Calculated properties

| compound | system | method | remark | result |
|---|---|---|---|---|
| otherwise H-covered Ge(001)-2×1 | reaction SiH3CH3(g) → SiH3* + CH3* (dissociative adsorption; SiH3 goes to the Sn atom and CH3 to the Ge atom) at neighbouring atoms of two dimers in one row (bare Ge and bare Sn), 2.56 nm² cell | transition-state theory on HSE06-D3(BJ)//r²SCAN+rVV10 with a ωB97M-V cluster correction | r2SCAN+rVV10 missed its lab check on barriers | lg(r/s⁻¹) per free surface site, gas → TS, 1 Torr, 300 °C -6.4; lg(r/s⁻¹) per free surface site, gas → TS, 1 Torr, 400 °C -5.2; lg(r/s⁻¹) per free surface site, gas → TS, 1 Torr, 500 °C -4.4; log k (base 10, s⁻¹) referenced to the adsorbed state, T = 300 °C -0.4; log k (base 10, s⁻¹) referenced to the adsorbed state, T = 400 °C 1.4; log k (base 10, s⁻¹) referenced to the adsorbed state, T = 500 °C 2.7 |
| Si0.5Ge0.5(100), each dimer Si-OH/Ge-H, with the orientation alternating between the two sides of the row | reaction O-H* + InMe3 → O-InMe2* + CH4 (first ligand exchange), surface supercell of 1.22 nm² | transition-state theory on ωB97M-V//r²SCAN+rVV10 | r2SCAN+rVV10 missed its lab check on barriers; one random arrangement of the alloy | lg(r/s⁻¹) per free surface site, gas → TS, 1 Torr, 100 °C 0.8; lg(r/s⁻¹) per free surface site, gas → TS, 1 Torr, 200 °C 0.5; lg(r/s⁻¹) per free surface site, gas → TS, 1 Torr, 300 °C 0.2; lg(r/s⁻¹) per free surface site, gas → TS, 1 Torr, 400 °C 0.1; log k (base 10, s⁻¹) referenced to the adsorbed state, T = 100 °C 1.3; log k (base 10, s⁻¹) referenced to the adsorbed state, T = 200 °C 3.7 |
| diamond(100)-(2×1), with one H on each dimer atom | etch step (*C)CH3 + H(g) → *C• + CH4(g) (H• breaking the last C-C back bond; once the site has reacted with 2 H2), 1.01 nm² cell | transition-state theory on ωB97M-V//r²SCAN+rVV10 with a CCSD(T) cluster correction | this method missed its lab check on barriers; semilocal DFT tends to lower or remove radicals' barriers | log10 of the pseudo-first-order rate constant in s⁻¹ per free site, from the gas at 1 Torr and 25 °C -4.8; log10 of the pseudo-first-order rate constant in s⁻¹ per free site, from the gas at 1 Torr and 250 °C -0.3; log10 of the pseudo-first-order rate constant in s⁻¹ per free site, from the gas at 1 Torr and 600 °C 2.1 |
| low-cristobalite SiO2(101) carrying 4.9 single (Q³) SiOH groups per 100 Å² | reaction O-AlMeCl* + H → O-AlCl(CH2)* + H2 (hydrogen abstraction by a radical; following O-H* + AlMe2Cl → O-AlMeCl* + CH4; the grafted Al is bonded to one O and one OH of the surface), simulation cell of area 1.63 nm² | transition-state theory on r²SCAN+rVV10 | not checked against measurements | log_10 r for barrier crossing from the gas phase (r in s⁻¹ per unoccupied site, p = 1 Torr, T = 100 °C) 3.8; log_10 r for barrier crossing from the gas phase (r in s⁻¹ per unoccupied site, p = 1 Torr, T = 200 °C) 3.9; log_10 r for barrier crossing from the gas phase (r in s⁻¹ per unoccupied site, p = 1 Torr, T = 300 °C) 3.9; log_10 r for barrier crossing from the gas phase (r in s⁻¹ per unoccupied site, p = 1 Torr, T = 400 °C) 3.9 |
| CoCl2(10-14) surface with one added formula unit of CoCl2 | ligand transfer Cl* + HCOOH → HCOO* + HCl, which hands HCOO to the added Co atom (originally bonded to 4 Cl), cell area 1.49 nm² | transition-state theory on rev-vdW-DF2//r²SCAN+rVV10 | r2SCAN+rVV10 missed its lab check on barriers; a lower path may exist; the products lie above the transition state; the saddle may be that of another motion | log10 of the pseudo-first-order rate constant in s⁻¹ per free site, from the gas at 1 Torr and 250 °C 1.7; log10 of the pseudo-first-order rate constant in s⁻¹ per free site, from the gas at 1 Torr and 350 °C 1.7; common logarithm of the elementary-step rate constant in s⁻¹ at 150 °C, referenced to the adsorbed state 1.8; common logarithm of the elementary-step rate constant in s⁻¹ at 250 °C, referenced to the adsorbed state 4.1; common logarithm of the elementary-step rate constant in s⁻¹ at 350 °C, referenced to the adsorbed state 5.6 |
| amorphous Si3N4 with 4.3 F and 4.3 NH per nm² | etch step (*N)SiF3 + CH3F(g) → *N(CH3) + SiF4(g) (CH3F breaking the last Si-N back bond; once the site has reacted with 2 HF), at the Si that starts bonded to F at 1.57, F at 1.58, F at 1.58 and N at 1.67 Å, whose 1.67 Å bond breaks, 1.16 nm² cell | transition-state theory on rev-vdW-DF2//r²SCAN+rVV10 | r2SCAN+rVV10 missed its lab check on barriers; its edge-sharing tetrahedra may be unusually reactive; one patch of a glass that a learned potential made; one site of one small amorphous model; the surface is metastable, as it has a lower form | common logarithm of the rate in s⁻¹ per empty site for crossing the barrier from the gas at 1 Torr and 25 °C -35.4; common logarithm of the rate in s⁻¹ per empty site for crossing the barrier from the gas at 1 Torr and 250 °C -19.7; common logarithm of the rate in s⁻¹ per empty site for crossing the barrier from the gas at 1 Torr and 600 °C -11.1; decadic logarithm of the barrier-crossing rate constant in s⁻¹ from the adsorbed state at 25 °C -31.9; decadic logarithm of the barrier-crossing rate constant in s⁻¹ from the adsorbed state at 250 °C -13.7; decadic logarithm of the barrier-crossing rate constant in s⁻¹ from the adsorbed state at 600 °C -3.9 |
| hydroxylated monoclinic ZrO2(-111), with 4.5 bridging OH per nm² | reaction O-Zr(NEt2)3* + H2O → O-Zr(NEt2)2(OH)* + HNEt2 (co-reactant's ligand exchange; following O-H* + Zr(NEt2)4 → O-Zr(NEt2)3* + HNEt2; the grafted Zr is bonded to two O of the surface), 1.33 nm² cell | transition-state theory on r²SCAN+rVV10 | this method missed its lab check on barriers; the barrier may be largely the molecule's release from another site | log_10 r for barrier crossing from the gas phase (r in s⁻¹ per unoccupied site, p = 1 Torr, T = 300 °C) 1.9; log_10 r for barrier crossing from the gas phase (r in s⁻¹ per unoccupied site, p = 1 Torr, T = 400 °C) 2.0; decadic logarithm of the unimolecular rate constant (s⁻¹) for reaction of the adsorbed complex at 100 °C -3.3; decadic logarithm of the unimolecular rate constant (s⁻¹) for reaction of the adsorbed complex at 200 °C 0.2; decadic logarithm of the unimolecular rate constant (s⁻¹) for reaction of the adsorbed complex at 300 °C 2.4; decadic logarithm of the unimolecular rate constant (s⁻¹) for reaction of the adsorbed complex at 400 °C 4.0 |
| (111)-oriented CaF2 surface | ligand transfer F* + TiCl4 → Cl* + TiFCl3, which hands Cl to a top Ca atom (originally bonded to 7 F), cell area 1.52 nm² | transition-state theory on RPBE//r²SCAN+rVV10 | r2SCAN+rVV10 missed its lab check on barriers; a higher saddle may lie on the way | log10 of the pseudo-first-order rate constant in s⁻¹ per free site, from the gas at 1 Torr and 150 °C -15.3; log10 of the pseudo-first-order rate constant in s⁻¹ per free site, from the gas at 1 Torr and 250 °C -12.4; log10 of the pseudo-first-order rate constant in s⁻¹ per free site, from the gas at 1 Torr and 350 °C -10.4 |
| germanium (100)-(2×1) with a single chlorine on each dimer atom | etch step (*Ge)GeCl3 + Br(g) → *Ge• + GeBrCl3(g) (Br• breaking the last Ge-Ge back bond; once the site has reacted with 2 Cl2), cell area 1.28 nm² | transition-state theory on HSE06-D3(BJ)//r²SCAN+rVV10 with a ωB97M-V cluster correction | r2SCAN+rVV10 missed its lab check on barriers; includes the strain of a crowded layer; semilocal DFT tends to lower or remove radicals' barriers; without the halogen atom's spin-orbit coupling | log10 of the pseudo-first-order rate constant in s⁻¹ per free site, from the gas at 1 Torr and 25 °C -3.4; log10 of the pseudo-first-order rate constant in s⁻¹ per free site, from the gas at 1 Torr and 250 °C -0.2; log10 of the pseudo-first-order rate constant in s⁻¹ per free site, from the gas at 1 Torr and 600 °C 1.6 |
| Si(111), with one H on each top Si atom | etch step Cl2(g) → Cl (on a further Si) + Cl (on a further Si), with the surface's Si-Si and Si-Si parted, and Si-H formed (the first reaction of Cl2 near the Ge-Si back bond of (*Si)GeCl3), 1.15 nm² cell | transition-state theory on HSE06-D3(BJ)//r²SCAN+rVV10 | r2SCAN+rVV10 missed its lab check on barriers; another bond may react more easily; its electronic state is in doubt | log10 of the pseudo-first-order rate constant in s⁻¹ per free site, from the gas at 1 Torr and 25 °C -9.7; log10 of the pseudo-first-order rate constant in s⁻¹ per free site, from the gas at 1 Torr and 250 °C -4.6; log10 of the pseudo-first-order rate constant in s⁻¹ per free site, from the gas at 1 Torr and 600 °C -1.7; common logarithm of the elementary-step rate constant in s⁻¹ at 25 °C, referenced to the adsorbed state -4.1; common logarithm of the elementary-step rate constant in s⁻¹ at 250 °C, referenced to the adsorbed state 2.7; common logarithm of the elementary-step rate constant in s⁻¹ at 600 °C, referenced to the adsorbed state 6.4 |
| CuCl(110) | ligand transfer Cl* + HI → I* + HCl, which hands I to a top Cu atom (originally bonded to 3 Cl), 1.60 nm² cell | transition-state theory on RPBE//r²SCAN+rVV10 | r2SCAN+rVV10 missed its lab check on barriers; a lower path may exist; the whole slab distorted, so it may not be the real surface | log10 of the pseudo-first-order rate constant in s⁻¹ per free site, from the gas at 1 Torr and 150 °C -2.7; log10 of the pseudo-first-order rate constant in s⁻¹ per free site, from the gas at 1 Torr and 250 °C -1.9; log10 of the pseudo-first-order rate constant in s⁻¹ per free site, from the gas at 1 Torr and 350 °C -1.3 |
| unpassivated RuO2(110) surface | reaction H2 → H* + H* (dissociative adsorption), surface supercell of 1.18 nm² | transition-state theory on r²SCAN+rVV10 | this method missed its lab check on barriers; r2SCAN+rVV10's magnetism here may be an artefact | lg(r/s⁻¹) per free surface site, gas → TS, 1 Torr, 100 °C 4.4; lg(r/s⁻¹) per free surface site, gas → TS, 1 Torr, 200 °C 4.2; lg(r/s⁻¹) per free surface site, gas → TS, 1 Torr, 300 °C 4.0; lg(r/s⁻¹) per free surface site, gas → TS, 1 Torr, 400 °C 3.9; log k (base 10, s⁻¹) referenced to the adsorbed state, T = 100 °C 8.1; log k (base 10, s⁻¹) referenced to the adsorbed state, T = 200 °C 9.0 |